{"compound": "Mg4CdSe5(11-20) slab", "space_group": "P3m1", "method": "r2SCAN meta-GGA", "surface energy γ [J/m²]": 0.5}
{"compound": "LaGeH(001) slab", "space_group": "Cmcm", "method": "r2SCAN meta-GGA", "surface energy γ [J/m²]": 0.9}
{"compound": "Zr4N5(31-2) slab", "space_group": "C2/m", "method": "r2SCAN meta-GGA", "surface energy γ [J/m²]": 1.4}
{"compound": "α-Fe2O3(11-20) slab", "space_group": "R-3c", "method": "r2SCAN+U", "surface energy γ [J/m²]": 1.5, "experimental value": "Fe2O3 (R-3c): mean surface energy 1.357 J/m²"}
{"compound": "Zr2NiAl3(01-12) slab", "space_group": "R-3m", "method": "r2SCAN meta-GGA", "surface energy γ [J/m²]": 2.0}
{"compound": "SrMg5Al2(110) slab", "space_group": "Immm", "method": "r2SCAN meta-GGA", "surface energy γ [J/m²]": 0.8}
{"compound": "Nd2Te4O11(001) slab", "space_group": "C2/c", "method": "r2SCAN meta-GGA", "remark": "may be polar", "surface energy γ [J/m²]": 0.9}
{"compound": "In(SeO3)(OH)", "space_group": "P-1", "system": "(01-1) surface", "method": "r2SCAN meta-GGA", "surface energy γ [J/m²]": 0.4}